Computed values

Calculations on an antiparallel bilayer of CdCl2 on ZrSe2 with its upper layer shifted 1/6 of the cell's long diagonal from AbC CbA stacking (sites lettered from the bottom, anions in capitals, strained to a common lattice, AbC AcB is at 1/3) with r²SCAN+rVV10 (remark: not checked against measurements) yield an energy difference relative to the AbC AcB stacking configuration of 42.97 meV per unit cell, a perpendicular distance between facing atomic planes of neighbouring layers of 3.450 Å and a change in electrostatic potential from the bottom vacuum to the top vacuum of 73.1 mV.